Simulation summary

Task: estimate the DFT (r2SCAN) result for the magnesium hafnium nitride MgHfN2 (#62).
Answer: cell volume per atom 13 Å^3/atom